With HISS, we obtain for a Si dangling bond (backed by three N) with added O near the interface of Si3N4 on the polar faces of GaN (1.0 Å into the amorphous Si3N4 from interface 2, the N face, (000-1), of GaN against Si3N4) (remark: one site in one model; a metastable level in HSE06; a lower structure may be missing; the passivant also bonds to other atoms; the same calculation in HSE06 missed its lab check) an E_t − E_v (0/-1), GaN of 1.07 eV.
With TASK, we obtain for an interface-adjacent O interstitial in the Al₂SiO₅/GaN(0001) heterostructure (1.3 Å into amorphous Al₂SiO₅ from interface 2 (N face, (000-1), of GaN against Al₂SiO₅), bonded to 2 Al + 1 Si at charge +2 and to 3 Al at charge -2) (remark: one site in one model; a metastable level in HSE06; the defect moves or rebonds away from this site; its depth differs with its charge; the same calculation in HSE06 missed its lab check) an E_t − E_v (0/-1), GaN of 2.00 eV.